Calculated properties

## InSbS (C2/m), S-site Se (Se_S), on 1 of 12 sublattice sites
rVV10 results
substitution energy: 0.3 eV

## Ti3Cu4Al (Pmm2), Cu-site Ni (Ni_Cu) (site 3 of 3), on 1 of 16 sublattice sites
DFT (r2SCAN) results
density of states within about 0.4 eV of the Fermi level: 0.652 states/eV per atom

## SrCaZn2Sn2 (P3m1), Sr-site Ba (Ba_Sr), on 1 of 4 sublattice sites
hybrid DFT (HSE06) results
remark: doubtful: it relaxed to a cell whose proportions differ from the given one's by over 8%
density of states within about 0.4 eV of the Fermi level: 0.138 states/eV per atom

## MnCoNi2 (I4/mmm), (100) surface, 6.9 Å film
DFT (r2SCAN) results
density of states within about 0.2 eV of the Fermi level: 0.801 states/eV per atom
spin polarisation near the Fermi level: -50.73 %
largest spin moment on one atom: 3.959 μB

## Sn3Se3S (P21/m)
rVV10 results
bulk modulus: 33 GPa

## KCrO2 (P63/mmc)
vdW-DF-cx results
remark: not the ground state
largest spin moment on one atom: 2.784 μB

## Sc6AsP2Sb3 (C2/m), neutral Sb-on-P antisite defect (Sb_P), 36 atoms per supercell, pure elements as reference
hybrid DFT (HSE06) results
remark: doubtful: it includes the strain energy of another functional's geometry
formation energy: 1.3 eV

## Lu3Sc3In2O (Fmm2)
MACE-MPA-0 (machine-learned potential) results
formation energy: -0.9 eV/atom

## Bi4Ge3O12 (I-43d), Bi-site Ta (Ta_Bi), on 1 of 8 sublattice sites
HSE12s results
calculated widest gap near the Fermi level: 2.785 eV
calculated gap between filled and empty levels: 0.000 eV
net spin moment of the cell: 2 μB
largest spin moment on one atom: 0.105 μB
measured: undoped Bi4Ge3O12 (eulytite, I-43d): band gap = 4.1 eV (298 K, approximate)

## MgScIrPt (P4mm), Zn substituting for Mg, 1 in 8
r2SCAN+SOC results
density of states within about 0.4 eV of the Fermi level: 0.228 states/eV per atom

## chalcopyrite AgAlS2 (I-42d), Ag-site Cd (Cd_Ag), on 1 of 8 sublattice sites
DFT (LDA) results
remark: doubtful: it includes the strain energy of another functional's geometry
substitution energy: 1.0 eV

## Hf2Zr2TaS10 (P-3m1), neutral H interstitial (H_i), 45 atoms per supercell, pure elements as reference
MS1 results
remark: doubtful: it includes the strain energy of another functional's geometry
formation energy: 0.9 eV

## Ta2Nb2VN5 (P-6m2), neutral Nb vacancy, 40-atom cell, from the pure elements
DFT-PBEsol results
formation energy: 4.0 eV

## Ca4ZnAl (P4/mmm), (110) surface plane, t_film = 5.2 Å
hybrid DFT (HSE06) results
remark: doubtful
density of states within about 0.2 eV of the Fermi level: 0.662 states/eV per atom

## Mg3SnSe4 (I-42m), (100) surface plane, t_film = 6.1 Å
PET-MAD-S 1.6 (machine-learned potential) results
surface energy: 0.7 J/m2

## ZrPtIn5 (P4/mmm), Pb substituting for In (11-fold site), 1 in 20
hybrid DFT (HSE06) results
density of states within about 0.4 eV of the Fermi level: 0.378 states/eV per atom

## InNbO4 (Pnc2), In-site Zn (Zn_In), on 1 of 4 sublattice sites
DFT (r2SCAN) results
net spin moment of the cell: 1 μB
largest spin moment on one atom: 0.168 μB

## Ti6C2N (P42/mnm), (001) surface plane, t_film = 9.2 Å
hybrid DFT (HSE06) results
remark: doubtful: it includes the strain energy of another functional's geometry
surface energy: 3.2 J/m2

## Ba2LaAu (P4mm), Au-site Cd (Cd_Au), on 1 of 8 sublattice sites
AM05 results
density of states within about 0.4 eV of the Fermi level: 1.207 states/eV per atom

## TaNb2Ge6 (C222)
OFR2 results
density of states within about 0.4 eV of the Fermi level: 0.332 states/eV per atom

## CaAg4Sb (F-43m)
hybrid DFT (HSE06) results
volume: 21 Å³/atom

## V3Se (Pm-3n)
hybrid DFT (HSE06) results
formation energy: -0.4 eV/atom

## Pt8Te (I4/mmm), neutral vacancy on the Pt sublattice (V_Pt) (next to 10 Pt and 2 Te), 27-atom supercell
TM results
density of states within about 0.4 eV of the Fermi level: 0.889 states/eV per atom

## CaZn3Ge2 (C2/m), (100) surface plane, t_film = 7.2 Å
vdW-DF2 results
density of states within about 0.2 eV of the Fermi level: 0.291 states/eV per atom